VPO4F (C2/c), neutral V vacancy, 28-atom cell | HISS | calculated energy separation between the highest filled and lowest empty states 0.281 eV | net spin magnetisation per cell 1 μ_B | maximum site-projected spin moment 0.352 μ_B